Within ωB97M-V/SMD//B3LYP-D4, the cleavage by HF with HCl of the Si–O bond of Si(NH₂)₃–OSiH₃, a silicon oxynitride cluster, in aqueous medium (reactants plus 3 explicit H2O, preformed etchant complex conc. 1 M, associative mechanism) (remark: this method missed its lab check; the change with temperature is unreliable; probably overstates the barrier, as another protonated group would leave first) is found to have a Gibbs energy barrier at 80 °C (largest rise from the reactants or any minimum reached first, even off the path) of 103.3 kJ/mol and a log10 of the Eyring rate per bond in s⁻¹ (80 °C, 1 mol/L of preassociated etchant) of -2.4.

The band of the rock of CH3 bonded to Si (mixed with the antisymmetric Si-C stretch of CH3 bonded to Si; the 2nd highest in wavenumber of 3 such; 2 modes per cell) at the reacting site after the step O-H* + SiMe3(NMe2) → O-SiMe3* + HNMe2 on α-cristobalite SiO₂(101) with a single-silanol density of 4.9 nm⁻² (1.6 nm² surface cell) was studied in r2SCAN+rVV10 (remark: such values missed their lab check in r2SCAN+rVV10; the product may have lower forms), where its harmonic wavenumber of the band's lowest mode equals 764 cm-1 and its harmonic wavenumber of the band's highest mode equals 772 cm-1.

Within r2SCAN + Landauer transport, the fcc Cu(111)/N-terminated NaCl-type TaN(111) (7 atomic layers)/fcc Cu(111) stack (stacking sequence from the bottom, 13:9:13 surface-cell match, coherency strain at most 1.5%, relative azimuthal rotation of close-packed rows between neighbours 14° then 14°, untwinned leads of identical orientation) (remark: this method missed its lab check on sharp joins of pure metals; an idealized interface; a form of nearly equal energy has another resistance; sensitive to the Fermi level; a layer is distorted or partly rebuilt) is found to have a specific resistance of 22.6 fΩ m², a mean electron reflection probability of 96.2 % and a Landauer conductance per area of 0.04250 ×10¹⁵ S/m².

Within r2SCAN, an O atom (bonded to 4 In; 2.67 Å from the defect) at an O vacancy holding one H (charge -1; as H on metal; the missing O was bonded to 4 In; nearest metals In at 1.8 Å, In at 2.1 Å, In at 2.5 Å, In at 2.5 Å and Ga at 3.4 Å) in amorphous In-Ga-Zn-O (In:Ga:Zn = 4:1:1) (remark: not checked against measurements; a learned potential made the glass; it may ionize in a larger cell; metals trap two of the electrons, and in HSE06 such forms are almost never as stable as charge +1; without the cell's charged background, about 0.2 eV higher per unit of positive charge; with the core hole its sign may differ) is found to have an initial-state O 1s binding-energy shift (relative to its element's mean in the defect-free film) of 0.09 eV and an initial-state O 1s binding-energy shift (relative to the same atom without the defect) of 0.14 eV.

Within LAK + Landauer transport, O at the symmetric Σ5 (210)[001] tilt GB in W (bcc) (interstitial, 1.11 solute atoms/nm²) (remark: the same calculation in r2SCAN missed its lab check on pure metals' clean boundaries; may not be converged) is found to have a specific resistance added to the clean boundary's of 0.070 fΩ m², a specific resistance of 1.66 fΩ m², a mean electron reflection probability of 55.4 % and a Landauer conductance per area of 0.3332 ×10¹⁵ S/m².

Within r2SCAN on HSE06 geometries, Ca on Si's site in 4H-SiC (space group P63mc) (4H polytype, charge +1, spin 3/2, on the quasi-cubic site of Si, about Cs symmetry, nucleus: Si with 4 C at 1.86 to 1.89 Å, 1.86 Å from the atom with the most spin, mean of 6 alike) (remark: a state with opposed spins is lower; the ground state is unsure) is found to have a net spin on the atom (in its Voronoi cell) of -0.001 electrons.

Within r2SCAN+rVV10, iPrOH adsorbed on hydroxylated β-Ga2O3(010), with 5.8 terminal OH and 5.8 bridging OH per nm² (adsorbed as the whole molecule, 0.73 per square nanometre) is found to have a net Bader charge on the adsorbate of 0.06 e and a vacuum level shift on adsorption of -0.39 eV.

A N_O-Si_Al pair in theta-alumina (lowest-energy configuration for each charge state) was studied in r2SCAN (remark: not checked against measurements), where its lowest principal value of the elastic dipole (positive if it expands the crystal) (charge 0) equals -3.2 eV, its middle principal value of the elastic dipole (positive if it expands the crystal) (charge 0) equals -1.5 eV and its highest principal value of the elastic dipole (positive if it expands the crystal) (charge 0) equals 1.6 eV.

The reaction Si-H + HBr → Si-Br + H2 of one molecule with one Si-H bond in Si₅₂N₅₆H₁₆ model of Si-rich a-SiN:H with 13% hydrogen content (typical Si–H bond of 1.48 Å, attacked Si: 1 H, 2 N, 1 Si, leaving H: 1 Si) was studied in r2SCAN+rVV10 (remark: not checked against measurements; the glass is a bond-switching model; other bonds change too; the molecule is no longer intact at the start), where its energy of the molecule beside the bond before it reacts (relative to the free gas and the empty glass) equals -0.15 eV.

A Pd_Ge center in argutite (germanium dioxide) (lowest-energy configuration for each charge state) was studied in r2SCAN (remark: the supercell may bias an open shell's anisotropy; not checked against measurements), where its slope of the formation energy with tensile biaxial strain in the (001) plane (charge -1, Fermi level at the valence band top) equals -198 meV/% and its slope of the formation energy with tensile strain under uniaxial stress along [100] (charge -1, Fermi level at the valence band top) equals -52 meV/%.

Within r2SCAN, 3C-SiC (space group F-43m) doped with 3.0×10²¹ cm⁻³ Pb occupying 6.25% of the Si sites (periodic charge-neutral doping, pristine r2SCAN lattice constants, SOC not included) (remark: not checked against measurements) is found to have a band velocity relative to the undoped band's (corrected for the array's band folding, conduction band, at the level that one electron per dopant would reach) of 0.97, a spectral weight kept by the unfolded band (conduction band, at the level that one electron per dopant would reach) of 94 %, a share of the band on Pb (conduction band, at the level that one electron per dopant would reach) of 6.3 % and a share of the band on the replaced atom before doping (conduction band, at the level that one electron per dopant would reach) of 4.7 %.

Within r2SCAN, an interstitial Y atom in organosilicate glass (SiCOH) with CH3:Si = 1:1 (q = +2, midgap Fermi level, mean over the most stable site in each supercell) (remark: not checked against measurements; the glass is a bond-switching model) is found to have a solution energy (against bulk Y) of 1.24 eV and a solution energy (against a free Y atom) of -2.87 eV.

The removal of one surface atom as HfCl4(g) on initially bare HfO₂(1̄11) (monoclinic phase) + 10.7 HCl/nm² adsorbed (1.31 nm² supercell) was studied in RPBE//r2SCAN+rVV10 (remark: not checked against measurements; a rebuilt layer, which a real surface needn't reach; an upper bound), where its removal energy (at the easiest site found, with any ligands taken from the surface) equals -0.05 eV.

Within HSE06 on r2SCAN geometries, a Zn atom (bonded to 4 O at 1.87 to 2.20 Å) in In-Zn-O in the amorphous phase (In:Zn at. ratio 5:1) (defect-free, melt-quenched sample 6) (remark: such values missed their lab check; a learned potential made the glass) is found to have a quadrupole coupling C_Q of ⁶⁷Zn of 39.7 MHz.

the gas-phase dissociative electron attachment e⁻ + Cu(allyl)2 → Cu(allyl)⁻ + allyl was studied in PBE0-D3(BJ)//ωB97X-D3(BJ) (remark: not checked against measurements), where its thermochemical threshold energy at 0 K equals 0.81 eV.

Within HSE06, C on Mg's site in MgZnSe2 (space group P-4m2) (an ordered alloy) (remark: a charge may not be stable) is found to have a zero phonon line (hole capture at charge 0) of 1.71 eV and a relaxation energy (hole capture at charge 0) of 1.75 eV.

Within optB88-vdW//rev-vdW-DF2, the reaction Ru(Me-amd)2(CO)2* → Ru(CH3NC(CH3)NCH2)(Me-amd)(CO)2* + H* on Ru(0001) precovered with 23.9 B per nm² (1.59 nm² cell, Me-amd: N,N'-dimethylacetamidinate) (remark: the same calculation in rev-vdW-DF2 missed its lab check on clean surfaces' barriers; the saddle has no imaginary mode on a rigid slab; the surface itself rearranges; the search may have missed a lower arrangement of the layer; the clean surface was searched harder than the layer; it binds differently on the clean surface) is found to have an energy of the transition state less that on the clean surface, both relative to the gas of 2.09 eV.

C-doped AlSb (F-43m, 5.4×10²⁰ cm⁻³, 3.12% of Sb sites substituted) (without spin-orbit coupling, r2SCAN+rVV10 cell size and shape kept as before doping, periodically spaced neutral dopants) was studied in TASK on r2SCAN geometries (remark: not checked against measurements), where its Fermi level below the valence band edge equals 0.148 eV and its Fermi level below the conduction band edge equals 2.178 eV.

gaseous TiCl3(NMe2) (name: trichloro(dimethylamido)titanium) was studied in B2GP-PLYP-D3(BJ)//ωB97X-D3(BJ) (remark: not checked against measurements; the ion is at best metastable), where its adiabatic ionization energy equals 8.77 eV.

Within r2SCAN, gold diffusing by the vacancy mechanism in Mo₃Al (space group No. 223) (Mo sublattice, paired with V_Mo, rich limits at the elemental references or the onset of spontaneous vacancy formation, other compounds not considered) (remark: this method missed its lab check; an upper bound; diffusion in real samples may be far faster) is found to have an activation energy of diffusion with equilibrium vacancies (Mo-rich) of 5.63 eV and an activation energy of diffusion with equilibrium vacancies (Al-rich) of 5.29 eV.

acidic Ti–O hydrolysis (cluster: Ti(OH)₃-OTi(OH)₃, model for: TiO₂, etchant: aq. H₃O⁺) (1 M etchant, +4 explicit H2O, hydrolytic cleavage) was studied in ωB97M-V/SMD//B3LYP-D4 (remark: this method missed its lab check; the change with temperature is unreliable; the metal has fewer neighbors than in many solids, so may react far more easily than its film; the metal may hold too few waters; ωB97M-V's barriers on metals are below measured ones; forms with a further bridge, which can be much lower, were left out), where its Gibbs energy barrier at 80 °C (largest rise from the reactants or any minimum reached first) equals 51.6 kJ/mol, its log10 of the Eyring rate per bond in s⁻¹ (80 °C, 1 mol/L of etchant) equals 5.2, its Gibbs energy barrier at 160 °C (largest rise from the reactants or any minimum reached first) equals 52.4 kJ/mol and its log10 of the Eyring rate per bond in s⁻¹ (160 °C, 1 mol/L of etchant) equals 6.6.

Within CCSD(T)//ωB97X-D3(BJ), gaseous ZnMe(NC4H8) (name: methyl(pyrrolidino)zinc) (remark: not checked against measurements) is found to have a vertical ionization energy of 7.54 eV and an adiabatic ionization energy of 7.17 eV.

Within RPBE//r2SCAN+rVV10, the removal of one surface atom as Mo(g) on initially clean Mo(211) after adsorption of 6.2 Br atoms per nm² (0.97 nm² supercell) (remark: not checked against measurements; an upper bound; r2SCAN+rVV10's magnetism here may be an artefact) is found to have a removal energy (at the easiest site found, with any ligands taken from the surface) of 6.31 eV.

An As_C-Cᵢ pair in diamond (carbon) (charge +2, spin 1/2, about Cs symmetry, nucleus: C with 3 C at 1.52 to 1.53 Å and 1 As at 1.81 Å, 4.11 Å from the atom with the most spin) was studied in r2SCAN on HSE06 geometries (remark: in a test radical the isotropic part was over 25% off the all-electron value), where its isotropic ¹³C hyperfine coupling a equals 23.9 MHz and its axial ¹³C hyperfine coupling b (A∥ = a + 2b) equals 4.98 MHz.